DFT results

Compound; System; Functional; Remark; Overall mean magnitude of the ¹¹⁵In NMR quadrupolar coupling C_Q [MHz]; ⟨abs(C_Q)⟩ of ¹¹⁵In over the 15 sites with 5 In–O bonds each [MHz]; ⟨abs(C_Q)⟩ of ¹¹⁵In over the 7 sites with 6 In–O bonds each [MHz]
low-density a-InGaZnO4 model with ρ = 5.24 g·cm⁻³; 24 In atoms, defect-free, quenched sample 8; r2SCAN with semicore states; "such values missed their lab check, which had only other elements; a learned potential made the glass"; 236; 239; 223